{"compound": "orthorhombic TlSrCrF6", "space_group": "Imma", "method": "r2SCAN+U", "electron DOS effective mass [m_e]": 3.0, "conduction band effective density of states Nc at room temperature [per cm³]": 1.3e+20, "energy distance to the next-lowest conduction band with the same spin orientation [eV]": 0.85, "energy separation to the opposite-spin conduction band minimum [eV]": 1.29, "hole mass [m_e]": 4.3, "hole DOS effective mass [m_e]": 2.4}
{"compound": "NaGaBr4", "space_group": "Pnma", "method": "r2SCAN+rVV10", "electron DOS effective mass [m_e]": 0.54, "conduction band effective density of states Nc at room temperature [per cm³]": 1e+19, "CB1–CB2 separation [eV]": 0.20, "hole mass [m_e]": 2.9, "hole DOS effective mass [m_e]": 5.5, "effective DOS Nv (T = 300 K) [per cm³]": 3.2e+20}
{"compound": "orthorhombic Cs3AlSb2", "space_group": "Ibam", "method": "r2SCAN+rVV10", "electron DOS effective mass [m_e]": 0.24, "conduction band effective density of states Nc at room temperature [per cm³]": 2.9e+18, "CB1–CB2 separation [eV]": 0.58, "hole mass [m_e]": 0.87, "hole DOS effective mass [m_e]": 1.5, "effective DOS Nv (T = 300 K) [per cm³]": 4.7e+19}
{"compound": "monoclinic Cs2La2US6", "space_group": "C2/m", "method": "r2SCAN+rVV10", "electron DOS effective mass [m_e]": 6.4, "conduction band effective density of states Nc at room temperature [per cm³]": 4.1e+20, "energy distance to the next-lowest conduction band with the same spin orientation [eV]": 0.17, "hole mass [m_e]": 30, "hole DOS effective mass [m_e]": 11, "effective DOS Nv (T = 300 K) [per cm³]": 8.9e+20}
{"compound": "cubic Li6VO5Cl", "space_group": "F-43m", "method": "r2SCAN", "electron DOS effective mass [m_e]": 15, "conduction band effective density of states Nc at room temperature [per cm³]": 1.4e+21, "CB1–CB2 separation [eV]": 0.07, "hole mass [m_e]": 44, "VB1–VB2 splitting [eV]": 0.00}
{"compound": "monoclinic MnCl2·4H2O", "space_group": "P21/c", "method": "r2SCAN+U+rVV10", "electron DOS effective mass [m_e]": 0.43, "conduction band effective density of states Nc at room temperature [per cm³]": 7e+18, "energy distance to the next-lowest conduction band with the same spin orientation [eV]": 0.75, "hole DOS effective mass [m_e]": 23, "effective DOS Nv (T = 300 K) [per cm³]": 2.8e+21, "separation of the two highest valence bands in the VBM spin channel [eV]": 0.00}
{"compound": "cubic NaRa4Bi3O12", "space_group": "Im-3m", "method": "r2SCAN", "electron DOS effective mass [m_e]": 0.30, "conduction band effective density of states Nc at room temperature [per cm³]": 4.2e+18, "CB1–CB2 separation [eV]": 3.36, "hole mass [m_e]": 2.9, "hole DOS effective mass [m_e]": 9.8, "effective DOS Nv (T = 300 K) [per cm³]": 7.7e+20}
{"compound": "monoclinic Cs3Pr2TbTe6", "space_group": "C2/m", "method": "r2SCAN+rVV10", "electron DOS effective mass [m_e]": 1.2, "conduction band effective density of states Nc at room temperature [per cm³]": 3.4e+19, "CB1–CB2 separation [eV]": 0.26, "hole mass [m_e]": 0.56, "hole DOS effective mass [m_e]": 1.1, "effective DOS Nv (T = 300 K) [per cm³]": 2.9e+19}
{"compound": "orthorhombic Ba2CaWN4", "space_group": "Pbca", "method": "r2SCAN", "electron DOS effective mass [m_e]": 1.8, "conduction band effective density of states Nc at room temperature [per cm³]": 6.1e+19, "CB1–CB2 separation [eV]": 0.00, "hole mass [m_e]": 5.6, "hole DOS effective mass [m_e]": 8.0, "effective DOS Nv (T = 300 K) [per cm³]": 5.7e+20}
{"compound": "orthorhombic LiV2O5", "space_group": "Pmn21", "method": "r2SCAN+U", "electron DOS effective mass [m_e]": 18, "conduction band effective density of states Nc at room temperature [per cm³]": 1.9e+21, "energy distance to the next-lowest conduction band with the same spin orientation [eV]": 0.00, "hole mass [m_e]": 7.5, "hole DOS effective mass [m_e]": 11, "effective DOS Nv (T = 300 K) [per cm³]": 8.9e+20}
{"compound": "NdDyS3", "space_group": "Pnma", "method": "r2SCAN", "electron DOS effective mass [m_e]": 0.39, "conduction band effective density of states Nc at room temperature [per cm³]": 6.1e+18, "CB1–CB2 separation [eV]": 0.62, "hole mass [m_e]": 0.96, "hole DOS effective mass [m_e]": 1.8, "effective DOS Nv (T = 300 K) [per cm³]": 6e+19}
{"compound": "tetragonal Li6FeN4", "space_group": "P42/nmc", "method": "r2SCAN", "electron DOS effective mass [m_e]": 2.5, "conduction band effective density of states Nc at room temperature [per cm³]": 9.8e+19, "energy distance to the next-lowest conduction band with the same spin orientation [eV]": 0.21, "hole mass [m_e]": 1.3, "hole DOS effective mass [m_e]": 1.3, "effective DOS Nv (T = 300 K) [per cm³]": 3.9e+19}
{"compound": "K2TlVSe4", "space_group": "I-42m", "method": "r2SCAN+rVV10", "electron DOS effective mass [m_e]": 1.4, "conduction band effective density of states Nc at room temperature [per cm³]": 4e+19, "CB1–CB2 separation [eV]": 0.61, "hole mass [m_e]": 1.2, "hole DOS effective mass [m_e]": 3.1, "effective DOS Nv (T = 300 K) [per cm³]": 1.3e+20}
{"compound": "monoclinic C21H15FO2", "space_group": "P21", "method": "r2SCAN+rVV10", "electron DOS effective mass [m_e]": 9.9, "conduction band effective density of states Nc at room temperature [per cm³]": 7.8e+20, "CB1–CB2 separation [eV]": 0.00, "hole mass [m_e]": 13, "hole DOS effective mass [m_e]": 14, "effective DOS Nv (T = 300 K) [per cm³]": 1.3e+21}
{"compound": "monoclinic C12H9MnO3S", "space_group": "P21/m", "method": "r2SCAN+rVV10", "electron DOS effective mass [m_e]": 2.7, "conduction band effective density of states Nc at room temperature [per cm³]": 1.1e+20, "CB1–CB2 separation [eV]": 0.24, "hole mass [m_e]": 3.6, "hole DOS effective mass [m_e]": 3.6, "effective DOS Nv (T = 300 K) [per cm³]": 1.7e+20}
{"compound": "monoclinic MgCdGe2O6", "space_group": "C2/c", "method": "r2SCAN", "electron DOS effective mass [m_e]": 0.32, "conduction band effective density of states Nc at room temperature [per cm³]": 4.6e+18, "CB1–CB2 separation [eV]": 2.61, "hole mass [m_e]": 2.7, "hole DOS effective mass [m_e]": 3.6, "effective DOS Nv (T = 300 K) [per cm³]": 1.7e+20}
{"compound": "trigonal CoPaI6", "space_group": "P-31m", "method": "r2SCAN+U+rVV10", "electron DOS effective mass [m_e]": 9.1, "conduction band effective density of states Nc at room temperature [per cm³]": 6.9e+20, "energy distance to the next-lowest conduction band with the same spin orientation [eV]": 0.04, "hole mass [m_e]": 14, "hole DOS effective mass [m_e]": 9.6, "effective DOS Nv (T = 300 K) [per cm³]": 7.4e+20}
{"compound": "orthorhombic BiInTe", "space_group": "Pnma", "method": "r2SCAN+rVV10", "electron DOS effective mass [m_e]": 0.52, "conduction band effective density of states Nc at room temperature [per cm³]": 9.4e+18, "CB1–CB2 separation [eV]": 0.06, "hole mass [m_e]": 0.65, "hole DOS effective mass [m_e]": 1.5, "effective DOS Nv (T = 300 K) [per cm³]": 4.5e+19}
{"compound": "rhombohedral Zn3In2O6", "space_group": "R3m", "method": "r2SCAN", "electron DOS effective mass [m_e]": 0.20, "conduction band effective density of states Nc at room temperature [per cm³]": 2.2e+18, "CB1–CB2 separation [eV]": 1.60, "hole mass [m_e]": 2.3, "hole DOS effective mass [m_e]": 4.2, "effective DOS Nv (T = 300 K) [per cm³]": 2.1e+20}
{"compound": "trigonal Y6MgSi2Se14", "space_group": "P3", "method": "r2SCAN", "electron DOS effective mass [m_e]": 1.3, "conduction band effective density of states Nc at room temperature [per cm³]": 3.7e+19, "CB1–CB2 separation [eV]": 0.28, "hole mass [m_e]": 2.1, "hole DOS effective mass [m_e]": 3.1, "effective DOS Nv (T = 300 K) [per cm³]": 1.4e+20}
{"compound": "Cs2Hg2Te2S", "space_group": "C2/m", "method": "r2SCAN+rVV10", "electron DOS effective mass [m_e]": 0.61, "conduction band effective density of states Nc at room temperature [per cm³]": 1.2e+19, "CB1–CB2 separation [eV]": 1.45, "hole mass [m_e]": 0.67, "hole DOS effective mass [m_e]": 1.0, "effective DOS Nv (T = 300 K) [per cm³]": 2.6e+19}
{"compound": "cubic AuSbF6", "space_group": "Fm-3m", "method": "r2SCAN", "electron DOS effective mass [m_e]": 0.51, "conduction band effective density of states Nc at room temperature [per cm³]": 9.1e+18, "CB1–CB2 separation [eV]": 4.69, "hole mass [m_e]": 3.0, "hole DOS effective mass [m_e]": 13, "effective DOS Nv (T = 300 K) [per cm³]": 1.2e+21}
{"compound": "Na2EuSiO4", "space_group": "I-42m", "method": "r2SCAN", "electron DOS effective mass [m_e]": 0.27, "conduction band effective density of states Nc at room temperature [per cm³]": 3.5e+18, "energy distance to the next-lowest conduction band with the same spin orientation [eV]": 0.85, "energy separation to the opposite-spin conduction band minimum [eV]": 0.32, "hole DOS effective mass [m_e]": 38, "effective DOS Nv (T = 300 K) [per cm³]": 5.9e+21}
{"compound": "Ba4TiSb4", "space_group": "P42/nmc", "method": "r2SCAN+rVV10", "electron DOS effective mass [m_e]": 1.3, "conduction band effective density of states Nc at room temperature [per cm³]": 3.6e+19, "CB1–CB2 separation [eV]": 0.10, "hole mass [m_e]": 0.80, "hole DOS effective mass [m_e]": 1.2, "effective DOS Nv (T = 300 K) [per cm³]": 3.4e+19}